DFT results

1. ordered Mg₀.₅Zn₀.₅Se (P-4m2), selenium-site arsenic, alloy with an ordered atomic arrangement: r2SCAN+rVV10 (remark: this charge state isn't settled) arsenic Bader net charge at a total defect charge of +1 -0.79 e